Simulation summary

PBE0-D3(BJ) predicts that the gas-phase reaction PbEt → Pb + Et has a Pb-C distance to the leaving ligand in the reactant of 2.290 Å, a total Wiberg-Mayer bond order to the leaving ligand of 0.94, a relaxed force constant of the bond that breaks of 148 N/m, a Bader charge on the leaving ligand in the reactant of -0.38 e and an electronic dissociation energy to unrelaxed fragments of 215 kJ/mol.